Computed values

Task: estimate the RPBE on rescaled r²SCAN geometries result for an unsupported nanowire of diameter 0.6 nm with its axis along [100], made of copper dialuminide (I4/mcm, no. 140) (modeled as a periodic Al₈Cu₄ cell of 12 atoms) (remark: this method missed its lab check on elements' work functions; partly reconstructed from the ideal cut).
Answer: work function 4.04 eV

Task: estimate the r2SCAN meta-GGA result for a free-standing 0.73 nm thick (100) film of RuSi (Pm-3m) (5 atomic layers, both faces Si-terminated) (remark: this method missed its lab check on elements' work functions; magnetic here, unlike the bulk, perhaps spuriously).
Answer: work function 5.08 eV

Q: What does RPBE on rescaled r²SCAN geometries give for a suspended (0001)-oriented film, 0.8 nm in thickness, of molybdenum phosphide (P6̄m2, no. 187) (atomic layers: 5, termination: Mo on both faces) (remark: this method missed its lab check on elements' work functions)?
A: The work function is 3.95 eV.

Q: What does rev-vdW-DF2 give for an adlayer of atomic H on Hf/N-terminated HfN(100) (1.03 nm² cell) (remark: the program warned about an electronic state)?
A: The work function (11.7 per nm²) is 4.95 eV, the mean Bader charge per adsorbate (11.7 per nm²) is -0.50 e, the work function (13.6 per nm²) is 5.32 eV, the mean Bader charge per adsorbate (13.6 per nm²) is -0.48 e, the work function (15.6 per nm²) is 5.73 eV and the mean Bader charge per adsorbate (15.6 per nm²) is -0.47 e.